First-principles data

tantalum solute at the Σ7 CSL symmetric tilt boundary (321)[-111] in fcc iridium (one solute atom per 0.83 nm²) was studied in DFT-r2SCAN (remark: this method missed its lab check), where its segregation energy at the preferred site with respect to the substitutional position in bulk Ir (negative = exothermic) equals -0.16 eV.